Calculated properties

Co3Pd (space group No. 44), (100) slab, 3.9 Å thin film by PBEsol => work function φ 4.66 eV
FeNiB2 (space group No. 31), (100) slab, 4.6 Å thin film by LDA (remark: doubtful) => work function φ 5.23 eV